Computed values

formula; space group; system; theory; remark; result
2H-WS2; P63/mmc; vacancy of W next to a vacancy of W, 2H polytype, at the measured lattice, charge 0, atom: S with 1 S at 2.10 Å and 1 W at 2.33 Å, bonded to the defect's own S; r2SCAN; -; S Bader charge q (ground state) -0.21 e
IrAl; Pm-3m; S migration by the interstitial mechanism, at the highest saddle for diffusion in three dimensions, S next to 4 Al and 2 Ir; r2SCAN; the real crystal is probably full of vacancies, unlike this ideal one; "net Bader charge of sulfur -1.40 e; S Bader volume 15.0 Å³"